Simulation summary

Task: estimate the optB88-vdW//rev-vdW-DF2 result for the reaction CuO(hfac)* → Cu(hfac)* + O* on Cu(111) (hfac: hexafluoroacetylacetonate) (remark: the same calculation in rev-vdW-DF2 missed its lab check).
Answer: forward barrier Ea,fwd, referenced to the adsorbed reactant 0.43 eV

Task: estimate the r2SCAN+rVV10 result for the etch step (*O)2TiF2 + HF(g) → (*O)TiF3 + *OH (HF breaking the Ti-O back bond; once the site has reacted with 1 HF; Ti in place of the reacting Si atom; the site also has a dative bond to *OH) on α-cristobalite SiO2(101) with 4.9 single silanols per nm² (1.63 nm² cell).
Answer: change in zero-point energy from the adsorbed reactant to the transition state -0.08 eV, zero-point energy correction to the TS energy with respect to the isolated reactants 0.00 eV, ZPE correction to the reactant adsorption energy 0.09 eV and zero-point vibrational energy (ZPVE) contribution to the reaction energy from isolated reactants to product 0.10 eV

Q: What does transition-state theory on optB88-vdW//r2SCAN+rVV10 give for tetrakis(dimethylamido)hafnium adsorbed on a full inhibitor layer of 1,2,4-triazole (bound by triazole + OH* → C2H2N3* + H2O; 4.2 per nm²) on amorphous HfO2 with 6.7 OH per nm² (1.19 nm² cell, gas at 10 Pa) (remark: not checked against measurements; one patch of a glass that a learned potential made; with estimated vibrations)?
A: The log10 of the equilibrium fractional coverage of the molecular (non-dissociated) precursor state at 250 °C, ignoring its reactions is -3.9.

Task: estimate the rev-vdW-DF2 result for HCOOH adsorbed on Mo(110) with a precoverage of 2.7 CH2CHCH2 nm⁻² (1.12 nm² surface supercell).
Answer: closest O(ads)–Mo(surf) contact 2.19 Å, closest C(ads)–Mo(surf) contact 2.20 Å, longest O–C bond in the adsorbed species 1.49 Å, intramolecular C–H bond length of the adsorbed species 1.10 Å and intramolecular O–H bond length of the adsorbed species 0.98 Å

Q: What does r2SCAN on r2SCAN+rVV10 geometries give for a free-standing (001) slab of polar orthorhombic (Pca21) ZrO2 with 6 cation layers (polarization along c, 1 Cl⁻ adsorbed on the positive surface and 1 H⁺ on the negative surface per 27 Å² cell) (remark: not checked against measurements)?
A: The surface energy σ (mean of both faces, relative to the crystal and free HCl at 0 K) is 1.12 J/m2, the energy with respect to the bulk monoclinic (P21/c) phase and isolated HCl at 0 K is 361.4 meV per cation and the total energy of the corresponding bulk phase relative to the bulk m-phase (P21/c) is 50.0 meV per cation.

Task: estimate the HSE06 (partly with r2SCAN force constants) + T-matrix and Boltzmann transport result for a Ca-on-In substitution (CaIn) in ZnInGaO4 (R3m, No. 160) (ordered approximant, 1e20 defects/cc, each with charge -1, excl. free-carrier scattering, directional avg.) (remark: the same calculation in r2SCAN missed its lab check on dopants that give free carriers; the defect's scattering is probably a little low; the real, disordered material conducts heat much less well; probably a little high, from the phonon mesh).
Answer: lattice thermal conductivity reduction at room temperature 7.0 % and defect-induced thermal resistivity at room temperature 3.0 m K/kW

Q: What does transition-state theory on optB88-vdW//r2SCAN+rVV10 (no better than guessing on published processes) give for the initial uptake of tetrakis(dimethylamido)hafnium with no inhibitor on disordered RuO2 layer on Ru(0001), with 3.8 OH per nm² (a model of ruthenium's native oxide) versus amorphous HfO2 with 6.7 OH per nm² (precursor gas at 10 Pa) (remark: r2SCAN+rVV10 missed its lab check on sticking probabilities; first steps on ideal surfaces, not a film's selectivity; one patch of a glass that a learned potential made; this approach missed its lab check on selectivity; uptake on oxidised Ru may be too high)?
A: The log₁₀ of the uptake-rate ratio of oxidized Ru to HfO2 at 150 °C is 0.0, the log₁₀ of the uptake-rate ratio of oxidized Ru to HfO2 at 250 °C is 0.0 and the log₁₀ of the uptake-rate ratio of oxidized Ru to HfO2 at 350 °C is 0.0.

Task: estimate the PBEsol at r2SCAN's lattice result for the N–As complex (N_i–As_Si) in diamond cubic Si (Fd-3m, No. 227) (Cs geometry, charge q = 0).
Answer: ⟨d(N–Si)⟩ (defect N, 2 neighbors, 64-site cell, 1 k-point) 1.730 Å